{"compound": "Ru(0001)-(2×2)-O (0.25 ML, hcp sites)", "system": "reaction MoCl5 → MoCl4* + Cl* at a full inhibitor layer of (dimethylamino)trimethylsilane (bound by SiMe3(NMe2) → SiC3H9* + C2H6N*; 1.1 per nm²), less one molecule per cell,, 10 Pa gas pressure, 1.76 nm² cell", "method": "transition-state theory on optB88-vdW//r2SCAN+rVV10", "remark": "not checked against measurements; an unconfirmed saddle; other bonds change too; with estimated vibrations", "Arrhenius Ea of the reaction from the adsorbed state at 400 °C [eV]": 0.49, "lg(k/s⁻¹) for the reaction starting from the adsorbed state, 400 °C": 9.6, "common logarithm of the rate coefficient for the reverse process (per second) at 400 °C": 7.8, "log10(forward TOF / s⁻¹) at 400 °C, without the back reaction": 4.1}